Relaxed structures from a DFT study of interstitial H near the interface of amorphous HfO2 on amorphous Al2O3

They can include metastable forms and reference structures, such as a clean host or a free molecule. Learned potentials proposed many of the starting structures, and made any amorphous part.

A periodic cell (Al104HHf80O316, charge +1), relaxed in HSE06:
501
Lattice="11 11 0 -11 11 0 0 0 23.3476" pbc="T T T"
Al 3.298 7.167 0.022
Al 3.31 18.156 0.008
O 0.744 4.518 0.139
Hf 0.038 6.552 0.248
O 0.759 15.515 0.162
Hf 0.045 17.547 0.232
Hf 1.181 9.5 0.336
Hf 1.182 20.492 0.321
Hf -6.32 13.283 0.417
Hf 4.693 13.292 0.444
O -1.336 3.074 0.496
O 3.743 5.456 0.529
O -8.605 11.169 0.515
O 2.408 11.165 0.545
O -1.329 14.073 0.519
O 3.758 16.447 0.518
O -3.857 7.265 0.614
O 7.124 7.268 0.601
Hf -2.843 12.848 0.8
Hf 8.161 12.838 0.8
Hf -6.494 9.989 0.959
Hf 4.496 9.995 0.982
O -0.948 8.24 1.148
Hf 8.064 8.942 1.068
Hf -2.939 8.95 1.068
O -0.962 19.205 1.144
O 1.737 7.611 1.165
O 1.736 18.6 1.151
O -6.585 7.812 1.326
O 4.402 7.822 1.343
O -2.423 10.993 1.475
O 8.578 10.981 1.477
O -3.551 4.976 1.589
O -3.553 15.984 1.561
O 0.966 1.937 1.658
O 0.993 12.942 1.685
Hf 5.321 5.802 1.849
O -4.692 9.825 1.783
O 6.306 9.82 1.784
Hf -5.666 5.8 1.858
O -5.961 14.741 1.938
O -0.847 5.622 2
O -6.605 12.125 1.984
O 4.377 12.145 2.014
O 5.043 14.744 1.97
O -0.82 16.637 2.01
Hf 0.04 3.762 2.129
Hf 0.072 14.768 2.157
O 0.852 20.834 2.33
O 0.873 9.873 2.351
O -7.594 9.913 2.62
O 7.036 12.748 2.614
O -3.966 12.767 2.607
O 3.423 9.927 2.674
Hf -8.696 11.693 2.716
Hf 2.332 11.719 2.766
O 1.617 4.431 3.009
Hf 2.883 18.971 3.046
Hf 2.857 7.997 3.076
Hf -0.377 8.389 3.148
O 1.612 15.38 3.107
Hf -0.348 19.295 3.139
O -2.572 9.039 3.156
O 8.422 9.013 3.154
Hf -2.588 5.255 3.327
O 3.873 6.283 3.34
Hf 7.369 10.878 3.345
Hf -2.577 16.263 3.282
O 3.88 17.247 3.317
Hf -3.639 10.893 3.352
O -1.48 3.469 3.521
O -4.42 6.448 3.494
O -1.484 14.491 3.529
O -4.417 17.444 3.491
Hf -5.766 13.599 3.636
O 1.122 7.217 3.697
Hf 5.27 13.625 3.677
O 1.17 18.153 3.682
O -7.6 12.835 4.063
O -1.599 6.966 4.169
O 3.464 12.81 4.16
O -1.607 17.937 4.187
O -3.933 3.946 4.33
O -3.943 14.995 4.326
O -9.795 11.801 4.404
O 8.929 11.549 4.486
O -2.073 11.585 4.474
O 1.225 11.883 4.454
O -6.521 15.229 4.549
Hf 2.563 5.107 4.569
O 4.486 15.214 4.634
Hf 2.583 16.16 4.641
Hf -3.551 7.921 4.722
Hf 7.442 7.932 4.721
O -4.647 9.735 4.713
O 6.322 9.736 4.701
O -7.808 8.48 4.932
O 3.179 8.485 4.986
O -0.279 9.189 4.981
Hf -2.667 13.528 5.034
Hf 8.371 13.495 5.048
O -0.258 20.11 4.972
O -4.585 12.563 5.126
O 6.426 12.558 5.173
O 1.805 3.481 5.512
Hf -0.288 11.14 5.479
Hf 10.719 11.061 5.474
Hf -5.268 16.547 5.537
Hf -5.297 5.545 5.635
O 1.873 14.518 5.638
O -3.255 6.015 5.729
O -5.248 7.568 5.849
O 5.693 7.551 5.808
O -3.277 17.063 5.776
O 1.349 6.082 6.039
Hf -6.393 9.256 5.996
Hf 4.623 9.276 5.996
O -6.873 11.225 5.969
Hf -8.449 12.572 6.015
O -0.924 5.079 6.118
Hf -0.489 7.174 6.055
O 4.134 11.248 6.12
Hf 2.593 12.626 6.103
O 1.288 17.048 6.07
Hf -0.506 18.177 6.119
O -0.723 2.047 6.2
O -2.456 8.567 6.239
O 8.526 8.613 6.213
O -0.812 13.077 6.238
O -0.976 16.083 6.229
O 3.79 16.876 6.465
O 3.821 5.64 6.598
O -6.801 13.751 6.74
O -9.639 11 6.802
O 1.34 11.047 6.838
O -2.896 3.16 6.903
O -2.953 14.198 6.89
Hf 0.637 4.082 7.021
O 4.322 13.795 7.034
Hf 0.604 15.114 7.079
Hf -5.469 12.234 7.16
Hf 5.633 12.23 7.191
O 0.859 8.246 7.319
O 0.879 19.199 7.344
O -1.202 10.646 7.365
O 9.872 10.589 7.386
O -4.722 4.998 7.509
Hf -2.565 5.092 7.464
O 7.704 11.801 7.534
O -4.795 15.978 7.456
Hf -2.654 16.121 7.511
Hf 2.482 6.994 7.645
Hf -3.146 9.828 7.551
Hf 7.916 9.819 7.606
O -5.178 10.083 7.609
O -3.417 11.838 7.605
O 5.861 10.09 7.682
Hf 2.526 17.96 7.662
O 1.695 2.434 7.849
O -1.38 6.885 7.846
O -7.327 8.693 7.843
O 3.7 8.662 7.823
O 1.565 13.391 7.894
O -1.476 17.959 7.875
Hf -1.591 1.77 8.096
Hf -1.732 12.832 8.1
Hf -6.516 15.201 8.147
O 1.684 5.21 8.335
Hf 0.531 9.981 8.348
O -0.923 3.787 8.411
O 1.485 16.334 8.431
Hf 0.641 20.965 8.382
O -7.127 11.735 8.501
O -0.981 14.751 8.503
Hf 4.91 15.031 8.636
O 3.882 11.763 8.718
O -5.306 13.607 8.771
O 6.001 13.337 8.935
O 4.097 6.003 9.315
O -2.685 9.149 9.306
O 4.146 16.886 9.321
O -0.108 0.746 9.359
O 8.409 9.261 9.402
Hf 4.308 9.885 9.389
Hf -6.708 9.956 9.402
O -0.328 11.808 9.414
O -2.615 5.465 9.525
O -2.675 16.529 9.55
Hf -8.565 12.7 9.644
Hf 2.281 12.674 9.64
O -8.857 10.358 9.728
O 2.034 10.361 9.726
O 3.201 14.515 9.679
O 3.293 3.642 9.811
Hf -1.6 7.306 9.84
O 1.931 7.295 9.774
O -0.131 8.789 9.937
O -2.78 13.465 9.887
Hf -1.574 18.362 9.879
O 0.018 19.672 9.943
O -2.144 2.204 10.005
O -5.231 8.484 10.032
O 5.854 8.458 10.02
O 2.263 18.292 9.953
O -4.992 11.008 10.198
Hf 2.113 5.323 10.312
Hf 2.212 16.216 10.306
O 0.793 3.825 10.533
Hf -1.4 4.035 10.52
O 5.832 10.92 10.466
Hf -1.489 15.104 10.539
Hf -4.684 12.944 10.574
O 0.779 14.833 10.609
O 5.641 14.975 10.788
Hf -6.483 7.14 10.874
Hf 4.693 7.091 10.879
Hf 5.628 12.887 10.891
H -6.447 14.855 10.857
O -0.453 6.067 10.996
Hf -3.769 9.568 11.031
O -0.55 17.034 11.037
O 3.594 8.825 11.084
Hf 7.281 9.632 11.101
O -7.079 12.431 11.085
O -5.487 14.909 11.096
Hf 1.496 8.792 11.248
O -7.354 8.973 11.224
Hf -0.762 0.841 11.294
O 3.73 12.555 11.283
Hf -0.711 11.61 11.383
Hf 1.55 19.897 11.361
O 1.396 1.47 11.494
O -2.624 7.868 11.481
O -2.605 18.897 11.526
O 1.282 12.412 11.569
O -2.732 11.293 11.675
O 8.288 11.286 11.769
O -0.944 13.571 11.9
O -2.731 4.43 12.043
Al -4.463 4.753 12.047
O 3.243 6.025 11.953
O -4.848 6.495 12.007
O 3.221 16.928 12.025
O -0.759 2.692 12.1
O 6.208 6.457 12.091
O -2.77 15.453 12.107
O 0.041 21.143 12.118
Al 0.951 3.159 12.185
O 0.055 9.982 12.235
Al 0.761 14.128 12.221
Al -4.486 15.719 12.262
Al -8.069 12.219 12.577
O -4.374 13.138 12.645
O 6.515 13.076 12.698
Al -0.23 6.25 12.762
O 1.152 7.415 12.794
Al 2.757 12.227 12.754
Al -0.262 17.257 12.785
O 1.128 18.407 12.81
Al -3.503 7.322 12.969
O -4.141 9.102 12.98
O 6.845 9.095 13.016
Al -3.462 18.343 13.012
O 0.719 4.769 13.061
O -8.803 10.505 13.189
O 0.47 15.686 13.157
O 2.329 2.897 13.305
O 2.174 10.528 13.294
Al 8.164 12.331 13.335
Al -2.772 12.394 13.286
O 2.139 13.881 13.366
O -1.899 6.32 13.546
Al 2.767 6.636 13.608
O -6.637 11.636 13.575
O -1.92 17.354 13.603
Al 2.778 17.609 13.64
O -1.077 11.736 13.652
O 4.296 11.672 13.65
O 9.863 11.74 13.683
O -4.409 4.586 13.84
Al -10.592 10.71 13.88
Al -2.618 4.542 13.966
O -7.434 8.21 13.98
O 3.586 8.218 13.97
Al 0.42 10.643 13.97
O -4.358 15.575 14.003
Al -2.563 15.564 14.045
Al -5.284 12.586 14.091
Al -7.359 10.055 14.226
Al 5.676 12.559 14.199
O -2.335 2.814 14.281
Al 3.631 10.05 14.287
O -2.238 13.831 14.281
O 4.407 5.86 14.443
O -3.896 11.506 14.468
O 7.06 11.475 14.531
O 4.392 16.877 14.48
Al 1.564 4.093 14.641
Al -4.134 9.751 14.636
O -4.223 7.285 14.716
Al 6.86 9.712 14.684
Al 1.5 15.064 14.697
O 6.785 7.315 14.759
O 0.89 1.232 14.893
Al -0.748 2.128 14.907
Al -6.078 7.549 15.004
Al 4.924 7.534 15.007
O 0.876 12.17 14.999
Al -0.726 13.097 14.993
O 1.982 5.854 15.052
Al 5.407 15.619 15.129
O 1.954 16.815 15.051
Al -5.639 15.594 15.179
O -0.128 20.653 15.202
O -0.133 3.829 15.312
O -5.781 9.509 15.268
O 5.205 9.506 15.301
O -0.166 9.614 15.263
O -5.753 13.764 15.376
O 5.261 13.803 15.4
O -0.128 14.772 15.46
O -2.771 9.174 15.605
O 8.263 9.182 15.62
O -7.851 10.869 15.739
O -2.564 5.191 15.783
O 3.134 10.842 15.803
O -2.525 16.197 15.841
Al -2.79 7.299 15.88
Al -2.76 18.312 15.907
O 2.451 3.228 15.96
Al -8.758 12.381 15.998
O 2.451 14.194 15.986
Al 2.241 12.355 16.075
O -1.022 7.069 16.211
O -0.991 18.085 16.221
Al 9.358 10.429 16.342
O -1.377 12.177 16.333
O 9.666 12.227 16.318
Al -0.742 5.18 16.419
Al -1.687 10.386 16.386
Al 0.05 8.432 16.548
Al -0.722 16.189 16.484
Al 0.085 19.465 16.489
O -6.683 7.34 16.659
O 4.33 7.329 16.661
Al 2.287 6.262 16.799
Al 2.308 17.26 16.796
O -5.148 15.888 16.893
O 5.868 15.892 16.875
Al -6.644 10.324 16.995
Al 4.37 10.325 17.032
O 1.65 18.924 17.134
O 1.635 7.921 17.168
Al -5.478 13.381 17.157
Al 5.539 13.403 17.173
Al -3.348 4.672 17.325
O 0.739 5.506 17.334
O -3.739 13.858 17.349
Al -3.366 15.673 17.345
O -5.651 11.709 17.419
O 5.359 11.725 17.383
O 7.275 13.86 17.364
O 0.767 16.514 17.37
O -3.639 7.166 17.469
O -3.627 18.16 17.487
O -2.996 10.965 17.613
O 8.046 10.982 17.609
Al -2.501 12.639 17.573
Al 8.536 12.661 17.563
O -0.622 20.703 17.619
O -0.663 9.675 17.667
O -8.494 12.568 17.714
Al 2.553 3.401 17.763
Al -5.383 7.616 17.798
Al 5.628 7.619 17.802
O 2.529 12.565 17.774
Al 2.569 14.403 17.782
O -1.396 4.393 17.93
O 3.201 5.182 17.888
O 3.223 16.178 17.887
O -5.499 9.326 18.008
O 5.536 9.333 18.02
O -1.364 15.405 17.991
O -8.05 10.087 18.167
O 2.97 10.08 18.212
O -6.582 14.171 18.396
O 4.436 14.173 18.418
Al 4.904 4.984 18.457
Al 4.929 15.982 18.452
Al 2.127 8.667 18.698
Al -4.186 10.287 18.677
Al 6.869 10.282 18.68
Al 2.126 19.668 18.671
O 1.182 3.548 18.931
Al 0.174 5.045 19.012
O 1.207 14.545 18.96
Al 0.19 16.031 19.039
O -1.86 2.07 19.136
O -3.372 5.138 19.063
O -1.878 13.059 19.132
O -3.372 16.13 19.078
O -5.669 6.586 19.166
O 5.325 6.589 19.168
Al -8.312 11.523 19.218
Al -0.297 21.384 19.224
Al -2.998 6.997 19.262
Al -0.296 10.385 19.252
Al 2.699 11.515 19.267
Al -2.99 17.988 19.278
O -1.281 6.925 19.508
O -3.39 8.887 19.483
O 7.638 8.88 19.496
O -10.137 11.648 19.524
O -1.281 17.916 19.54
Al -2.173 3.856 19.582
O 0.867 11.647 19.555
Al -2.162 14.85 19.598
O 0.696 9.002 19.694
O 0.693 19.999 19.669
O 3.064 18.926 19.932
O 1.118 6.267 19.951
O 3.068 7.927 19.954
O 1.121 17.262 19.968
O -4.301 11.443 20.099
O 6.712 11.44 20.097
Al 1.004 2.313 20.181
Al 1.022 13.315 20.213
O -8.245 13.001 20.264
O 2.77 12.994 20.309
O -5.653 15.448 20.26
O 5.367 15.448 20.273
O -1.545 10.796 20.395
O 9.463 10.798 20.382
Al -7.028 14.225 20.381
Al 3.992 14.22 20.391
O -0.72 4.245 20.532
Al 0.006 7.566 20.457
O -7.222 10.65 20.512
O 3.791 10.65 20.546
Al -2.738 12.288 20.531
Al 8.272 12.294 20.527
Al 0.018 18.572 20.455
O -0.706 15.212 20.561
Al 2.687 6.322 20.783
Al 2.699 17.317 20.775
O -3.156 14.054 20.866
O 7.856 14.06 20.87
Al -5.267 6.106 20.979
Al 5.72 6.105 20.975
O -3.737 7.007 20.99
O -3.743 18.001 21
O 2.981 4.545 21.119
Al -7.023 8.899 21.13
O 2.994 15.54 21.118
Al -3.76 8.746 21.191
Al 7.247 8.74 21.201
Al 3.987 8.898 21.151
Al -5.728 11.318 21.242
Al 5.292 11.317 21.263
O -5.939 13.26 21.415
O 5.084 13.257 21.426
O -5.347 9.388 21.538
O 5.667 9.39 21.552
Al -4.616 14.499 21.635
Al 6.397 14.505 21.646
O -6.678 6.973 21.707
O 4.322 6.977 21.722
O 0.476 2.421 21.891
O 0.497 13.414 21.924
Al -1.462 10.645 22.137
Al 9.541 10.641 22.124
O 0.068 8.085 22.172
O 0.087 19.099 22.17
Al -0.629 3.88 22.336
O -2.524 12.028 22.309
O 8.471 12.018 22.307
O -4.596 5.115 22.405
O 1.934 6.355 22.428
O -2.622 9.33 22.425
O 8.394 9.321 22.424
Al -0.618 14.863 22.364
O -4.611 16.108 22.392
O 1.94 17.345 22.42
O -1.561 5.54 22.719
O -1.56 16.535 22.723
O -7.881 8.97 22.774
O 3.117 8.977 22.787
Al 2.497 4.572 22.891
O -10.93 10.96 22.883
O 0.07 10.954 22.895
Al 2.509 15.569 22.889
O -5.853 11.399 23.015
O 5.157 11.404 23.043
O -8.186 13.809 23.221
O 2.831 13.809 23.236
Al 1.331 1.561 23.267
Al -3.222 5.733 23.338
Al 1.358 12.565 23.296
O -4.391 13.731 23.29
O 6.619 13.739 23.306
Al -3.234 16.744 23.308

A periodic cell (Al104HHf80O316, net moment 1 μB), relaxed in HSE06:
501
Lattice="11 11 0 -11 11 0 0 0 23.3476" pbc="T T T"
Al 3.314 7.171 0.015
Al 3.315 18.171 0.014
O 0.761 4.526 0.15
Hf 0.049 6.562 0.244
O 0.762 15.526 0.151
Hf 0.05 17.561 0.245
Hf 1.196 9.518 0.336
Hf 1.194 20.517 0.337
Hf -6.299 13.298 0.433
Hf 4.701 13.295 0.434
O -1.322 3.076 0.507
O 3.763 5.463 0.523
O -8.589 11.185 0.521
O 2.413 11.186 0.521
O -1.321 14.075 0.509
O 3.765 16.463 0.522
O -3.862 7.264 0.611
O 7.141 7.27 0.602
Hf -2.826 12.842 0.796
Hf 8.172 12.845 0.797
Hf -6.479 9.999 0.965
Hf 4.522 9.999 0.968
O -0.947 8.231 1.149
Hf -2.931 8.948 1.074
Hf 8.072 8.95 1.077
O 1.746 7.622 1.156
O 1.746 18.622 1.157
O -0.944 19.232 1.151
O -6.575 7.828 1.329
O 4.425 7.827 1.329
O -2.406 10.986 1.467
O 8.594 10.988 1.467
O -3.536 4.981 1.583
O -3.537 15.988 1.583
O 1.003 1.955 1.68
O 1.004 12.955 1.681
O -4.68 9.83 1.791
O 6.321 9.829 1.794
Hf -5.651 5.815 1.857
Hf 5.347 5.815 1.858
O -0.822 5.638 2.005
O -6.601 12.145 1.995
O 4.401 12.142 1.996
O -5.941 14.753 1.957
O 5.057 14.752 1.957
O -0.82 16.639 2.007
Hf 0.077 3.783 2.152
Hf 0.077 14.783 2.153
O 0.863 9.883 2.337
O 0.864 20.882 2.338
O -7.584 9.932 2.623
O 3.414 9.931 2.624
O -3.945 12.757 2.603
O 7.055 12.758 2.604
Hf -8.648 11.729 2.75
Hf 2.351 11.729 2.75
O 1.628 4.424 3.071
Hf 2.892 7.994 3.059
Hf -0.348 8.367 3.147
O 1.629 15.423 3.072
Hf 2.895 18.994 3.058
Hf -0.345 19.365 3.148
O -2.557 9.035 3.158
O 8.444 9.036 3.16
Hf -2.569 5.265 3.32
O 3.893 6.271 3.315
Hf -2.569 16.266 3.321
O 3.894 17.271 3.315
Hf -3.605 10.893 3.364
Hf 7.394 10.894 3.365
O -1.457 3.488 3.528
O -4.401 6.459 3.493
O -1.457 14.489 3.529
O -4.402 17.461 3.494
O 1.166 7.219 3.694
Hf -5.702 13.63 3.664
Hf 5.298 13.631 3.665
O 1.169 18.217 3.695
O -7.51 12.824 4.134
O 3.491 12.823 4.135
O -1.582 6.965 4.177
O -1.581 17.965 4.178
O -3.906 3.963 4.333
O -3.906 14.963 4.332
O -9.729 11.854 4.446
O 1.27 11.855 4.446
O -2.028 11.568 4.477
O 8.972 11.569 4.478
Hf 2.619 5.148 4.62
O -6.478 15.229 4.612
O 4.521 15.228 4.614
Hf 2.618 16.15 4.62
Hf -3.533 7.929 4.731
Hf 7.467 7.929 4.732
O -4.634 9.746 4.717
O 6.364 9.746 4.717
O -7.761 8.535 4.932
O 3.239 8.534 4.933
O -0.241 9.166 4.981
O -0.24 20.165 4.982
O -4.538 12.558 5.147
O 6.461 12.558 5.148
Hf -2.606 13.511 5.052
Hf 8.393 13.511 5.051
Hf -0.228 11.113 5.487
Hf 10.772 11.113 5.486
O 1.911 3.509 5.581
Hf -5.277 5.552 5.645
O 1.912 14.511 5.583
Hf -5.276 16.552 5.643
O -3.247 17.041 5.749
O -3.249 6.042 5.751
O -5.23 7.582 5.865
O 5.771 7.582 5.866
O 1.33 6.053 6.043
Hf -6.351 9.276 6.017
Hf 4.65 9.276 6.017
O 1.33 17.053 6.045
O -0.937 5.09 6.138
Hf -0.474 7.181 6.083
O -6.817 11.258 6.083
O 4.182 11.258 6.088
Hf -8.365 12.623 6.096
Hf 2.633 12.623 6.096
O -0.935 16.09 6.14
Hf -0.473 18.181 6.084
O -0.714 2.079 6.183
O -2.425 8.604 6.224
O 8.574 8.606 6.224
O -0.714 13.079 6.184
O 3.816 5.871 6.459
O 3.815 16.874 6.457
O -9.588 11.02 6.829
O 1.413 11.019 6.829
O -2.887 3.172 6.91
O -2.886 14.173 6.91
Hf 0.641 4.124 7.019
O -6.651 13.805 7.001
O 4.349 13.804 7.006
Hf 0.643 15.124 7.024
Hf -5.346 12.231 7.188
Hf 5.653 12.23 7.193
O 0.914 8.205 7.313
O 0.915 19.205 7.315
O -1.097 10.623 7.41
O 9.902 10.624 7.41
O -4.721 4.999 7.519
Hf -2.57 5.11 7.484
O -3.268 11.817 7.51
O 7.731 11.816 7.512
O -4.719 16 7.518
Hf -2.568 16.109 7.485
Hf -3.071 9.831 7.585
Hf 7.929 9.83 7.588
Hf 2.548 6.954 7.651
O -5.112 10.109 7.678
O 5.888 10.107 7.681
Hf 2.55 17.954 7.653
O 1.605 2.421 7.835
O -7.296 8.689 7.832
O 3.704 8.687 7.831
O 1.606 13.418 7.837
O -1.41 6.926 7.858
O -1.411 17.929 7.858
Hf -1.573 1.798 8.085
Hf -1.572 12.798 8.086
O -0.927 3.803 8.422
O 1.518 5.322 8.395
Hf 0.646 9.936 8.364
O -0.926 14.803 8.424
O 1.517 16.326 8.399
Hf 0.644 20.936 8.364
Hf -6.113 15.024 8.623
Hf 4.888 15.022 8.628
O -7.128 11.777 8.667
O 3.878 11.776 8.676
O -5.003 13.344 8.928
O 6.002 13.347 8.932
O 4.132 5.885 9.314
O 4.133 16.887 9.312
O -0.003 0.807 9.373
O -2.614 9.23 9.375
O 8.389 9.232 9.378
Hf -6.715 9.918 9.418
Hf 4.286 9.911 9.419
O 0 11.806 9.372
O -2.618 5.478 9.535
O -2.614 16.477 9.535
Hf -8.781 12.645 9.61
Hf 2.224 12.646 9.614
O 3.193 3.501 9.688
O -8.876 10.331 9.741
O 2.128 10.329 9.742
O 3.19 14.503 9.683
Hf -1.576 7.327 9.868
O 2.227 7.297 9.913
O -0.008 8.678 9.917
Hf -1.576 18.325 9.869
O 2.232 18.299 9.917
O -0.007 19.677 9.917
O -2.123 2.176 9.996
O 5.793 8.446 10.02
O -5.211 8.454 10.019
O -2.12 13.176 9.998
Hf 2.202 5.229 10.283
Hf 2.203 16.227 10.288
O -5.146 10.94 10.426
O 5.851 10.931 10.43
Hf -1.416 4.055 10.524
Hf -1.416 15.053 10.529
O 0.787 3.81 10.571
O 0.786 14.81 10.573
O -5.36 14.981 10.772
O 5.619 14.974 10.792
Hf -6.458 7.131 10.871
Hf 4.549 7.124 10.875
Hf -5.411 12.888 10.874
Hf 5.596 12.883 10.879
O -0.492 6.047 11.021
O -0.491 17.049 11.022
Hf -3.752 9.6 11.073
Hf 7.248 9.596 11.075
O -7.37 8.945 11.226
O 3.634 8.936 11.226
O -7.294 12.478 11.242
Hf -0.805 0.844 11.299
Hf 1.521 8.877 11.344
Hf -0.8 11.844 11.299
O 3.713 12.493 11.253
Hf 1.519 19.875 11.343
O -2.63 7.863 11.498
O -2.634 18.857 11.497
O 1.283 1.454 11.584
O 1.287 12.454 11.583
O -2.742 11.26 11.768
O 8.25 11.265 11.767
O -2.756 4.427 12.047
O 3.205 5.951 12.01
O -4.858 6.483 12.022
O 6.139 6.473 12.033
O 3.208 16.953 12.008
O -0.837 2.701 12.111
Al -4.485 4.74 12.056
O -0.005 10.113 12.105
O -0.832 13.7 12.114
O -2.756 15.427 12.053
Al -4.49 15.725 12.072
O -0.006 21.114 12.106
Al 0.863 3.178 12.229
Al 0.87 14.179 12.232
Al -8.263 12.197 12.726
Al 2.738 12.21 12.735
O -4.513 13.071 12.684
O 6.469 13.067 12.698
Al -0.26 6.264 12.774
O 1.111 7.438 12.826
Al -0.258 17.265 12.776
O 1.113 18.44 12.826
Al -3.519 7.315 12.976
O -4.17 9.08 13
O 6.833 9.076 13.001
H -6.808 14.651 12.987
Al -3.518 18.309 12.979
O 0.632 4.766 13.118
O 0.633 15.769 13.117
O -8.872 10.467 13.232
O 2.13 10.463 13.224
Al -2.874 12.32 13.325
Al 8.119 12.319 13.326
O 2.222 2.896 13.372
O 2.233 13.906 13.367
O -1.937 6.323 13.567
Al 2.734 6.61 13.631
O -6.745 11.643 13.637
O -1.933 17.324 13.569
Al 2.737 17.607 13.629
O 4.248 11.645 13.653
O -1.17 11.727 13.676
O 9.828 11.731 13.674
O -4.424 4.584 13.849
Al -10.663 10.666 13.876
Al 0.341 10.663 13.875
O -4.412 15.585 13.868
Al -2.636 4.532 13.969
O -7.467 8.198 14
O 3.534 8.195 14.002
Al -2.626 15.532 13.975
Al 5.629 12.539 14.197
Al -5.372 12.553 14.178
O -2.373 2.798 14.29
Al -7.418 10.024 14.267
Al 3.576 10.02 14.267
O -2.366 13.797 14.293
O 4.367 5.865 14.491
O -3.985 11.466 14.515
O 7.02 11.459 14.521
O 4.369 16.866 14.476
Al 1.5 4.09 14.689
O -4.254 7.294 14.739
O 6.749 7.299 14.743
Al -4.174 9.702 14.663
Al 6.828 9.692 14.666
Al 1.512 15.083 14.684
O 0.856 1.195 14.9
Al -0.788 2.107 14.913
O 0.862 12.192 14.893
Al -0.78 13.105 14.912
Al -6.114 7.529 15.017
Al 4.888 7.529 15.023
O 1.941 5.837 15.074
Al -5.626 15.594 15.125
Al 5.381 15.61 15.123
O 1.947 16.833 15.074
O -0.184 9.626 15.21
O -0.184 20.629 15.212
O -5.828 9.497 15.293
O 5.171 9.496 15.292
O -0.181 3.8 15.355
O -5.768 13.779 15.408
O 5.225 13.8 15.386
O -0.173 14.798 15.353
O -2.782 9.168 15.615
O 8.222 9.166 15.62
O -2.585 5.191 15.797
O -7.911 10.835 15.779
O 3.071 10.813 15.782
O -2.577 16.191 15.801
Al -2.8 7.29 15.882
Al -2.796 18.288 15.886
O 2.396 3.201 15.988
Al 2.189 12.344 16.04
Al -8.812 12.353 16.038
O 2.399 14.193 15.99
O -1.029 7.07 16.207
O -1.025 18.069 16.208
Al -1.683 10.405 16.348
Al 9.316 10.405 16.35
O -1.357 12.2 16.318
O 9.631 12.202 16.317
Al -0.767 5.178 16.439
Al -0.76 16.174 16.439
Al 0.046 8.446 16.503
Al 0.046 19.446 16.503
O -6.698 7.333 16.677
O 4.308 7.345 16.686
Al 2.264 6.254 16.81
Al 2.269 17.254 16.809
O -5.156 15.88 16.874
O 5.84 15.881 16.875
Al -6.66 10.314 17.009
Al 4.343 10.312 17.002
O 1.616 7.918 17.151
Al -5.486 13.389 17.176
Al 5.505 13.406 17.157
O 1.616 18.918 17.151
Al -3.378 4.667 17.332
O 5.302 11.733 17.33
Al -3.375 15.66 17.33
O 0.718 5.499 17.351
O -5.679 11.714 17.394
O -3.748 13.848 17.371
O 7.246 13.853 17.363
O 0.72 16.499 17.353
O -3.648 7.156 17.476
O -3.643 18.162 17.482
O -0.653 9.694 17.629
O -2.989 10.975 17.599
O 8.011 10.972 17.606
Al -2.484 12.65 17.561
Al 8.504 12.65 17.56
O -0.652 20.695 17.63
O -8.511 12.555 17.744
O 2.48 12.55 17.747
Al 2.538 3.392 17.78
Al -5.39 7.616 17.803
Al 5.617 7.626 17.809
Al 2.532 14.388 17.781
O -1.413 4.385 17.945
O 3.187 5.176 17.892
O -1.41 15.377 17.943
O 3.185 16.172 17.895
O -5.49 9.329 18.015
O 5.525 9.343 18.021
O -8.053 10.075 18.197
O 2.958 10.073 18.201
Al 4.899 4.986 18.443
O -6.593 14.171 18.41
O 4.404 14.169 18.41
Al 4.893 15.982 18.447
Al 2.113 8.661 18.682
Al -4.161 10.278 18.673
Al 6.867 10.258 18.694
Al 2.109 19.66 18.684
O 1.17 3.544 18.95
Al 0.157 5.042 19.029
O 1.168 14.544 18.953
Al 0.156 16.045 19.031
O -1.872 2.055 19.126
O -3.386 5.132 19.069
O -1.863 13.049 19.131
O -3.382 16.127 19.066
O -5.689 6.582 19.166
O 5.318 6.586 19.168
Al -0.307 10.379 19.231
Al -8.313 11.514 19.245
Al 2.685 11.512 19.247
Al -0.306 21.382 19.23
Al -2.997 6.986 19.262
Al -2.991 17.973 19.265
O -1.28 6.896 19.511
O -3.372 8.88 19.481
O 7.649 8.867 19.497
O -1.273 17.88 19.51
Al -2.183 3.844 19.581
O -10.141 11.639 19.552
O 0.858 11.635 19.557
Al -2.18 14.838 19.58
O 0.677 8.99 19.67
O 0.672 19.99 19.672
O 3.055 7.928 19.946
O 3.054 18.931 19.946
O 1.114 6.258 19.96
O 1.119 17.258 19.962
O -4.298 11.436 20.091
O 6.705 11.435 20.088
Al 1.006 2.31 20.2
Al 1.004 13.308 20.201
O -8.243 13 20.281
O 2.756 12.998 20.283
O -5.648 15.447 20.263
O 5.351 15.445 20.265
O -1.55 10.782 20.386
O 9.451 10.79 20.384
Al -7.023 14.225 20.386
Al 3.976 14.222 20.387
O -0.733 4.226 20.545
Al 0.003 7.56 20.454
O -7.216 10.654 20.529
O 3.785 10.653 20.533
Al -2.735 12.281 20.523
Al 8.265 12.286 20.523
O -0.734 15.225 20.547
Al 0.005 18.557 20.455
Al 2.689 6.322 20.779
O -3.167 14.041 20.847
Al 2.693 17.322 20.779
O 7.835 14.045 20.851
Al -5.272 6.103 20.971
Al 5.726 6.101 20.974
O -3.742 7.007 20.983
O -3.737 17.994 20.989
O 2.986 4.547 21.119
Al -7.018 8.901 21.138
Al 3.984 8.899 21.138
O 2.987 15.546 21.12
Al -3.755 8.745 21.19
Al 7.251 8.73 21.204
Al -5.717 11.32 21.249
Al 5.286 11.318 21.249
O -5.932 13.26 21.419
O 5.07 13.257 21.418
O -5.339 9.392 21.537
O 5.666 9.387 21.531
Al -4.611 14.501 21.635
Al 6.388 14.503 21.635
O -6.674 6.979 21.709
O 4.327 6.979 21.71
O 0.494 2.427 21.912
O 0.495 13.427 21.913
Al -1.458 10.636 22.13
Al 9.541 10.641 22.129
O 0.067 8.088 22.164
O 0.066 19.085 22.164
O -2.518 12.023 22.3
O 8.479 12.024 22.301
Al -0.618 3.881 22.354
O -4.591 5.113 22.392
O 1.945 6.362 22.426
O -2.618 9.324 22.425
O 8.388 9.324 22.428
Al -0.617 14.88 22.355
O -4.595 16.11 22.396
O 1.946 17.361 22.427
O -1.553 5.542 22.723
O -1.553 16.541 22.724
O -7.872 8.982 22.779
O 3.13 8.982 22.78
Al 2.513 4.583 22.894
O -10.927 10.957 22.882
O 0.073 10.957 22.883
Al 2.514 15.583 22.895
O -5.831 11.409 23.026
O 5.173 11.405 23.026
O -8.164 13.823 23.23
O 2.838 13.823 23.231
Al 1.36 1.583 23.288
Al -3.219 5.734 23.33
Al 1.361 12.583 23.288
O -4.373 13.737 23.292
O 6.625 13.739 23.293
Al -3.22 16.736 23.327
